DFT results

LaPtAl4 (Cmcm) by r2SCAN+rVV10 => net magnetic moment 0.00 μB/atom
Fe7 Ni3 (P4/mmm) by r2SCAN => net magnetic moment 2.14 μB/atom; vs experimental value: Fe0.7Ni0.3 (alloy, fcc, Fm-3m): saturation moment per atom = 1.16 μB (powder, 5 K, 5 μm single-crystal particles, magnetization curve extrapolation)
CaPd6As (Fm-3m) by r2SCAN => net magnetic moment 0.00 μB/atom
Ba8 La15 O32 Ti1 (C2/m) by r2SCAN (remark: the magnetic order is undecided) => net magnetic moment 0.02 μB/atom
B20 RuSi by HSE06 => net magnetic moment 0.00 μB/atom
Ho1 Ir1 Ni1 (Imma) by r2SCAN (remark: 4f moments left out) => net magnetic moment 0.00 μB/atom
Si1 Y2 (Cmcm) by r2SCAN => net magnetic moment 0.00 μB/atom
As2 Ba2 Zn1 (Ibam) by PBEsol => net magnetic moment 0.00 μB/atom
Ni1 Sc2 Si3 (P2₁/m) by r2SCAN => net magnetic moment 0.00 μB/atom
Au2 O7 Se2 (Pba2) by r2SCAN+rVV10 => net magnetic moment 0.00 μB/atom
Ag2 Cs3 Hg7 (I4/mmm) by r2SCAN+rVV10 => net magnetic moment 0.00 μB/atom
Hf2 N3 Y2 (R3̄m) by r2SCAN+rVV10 (remark: the magnetic order is undecided) => net magnetic moment 0.00 μB/atom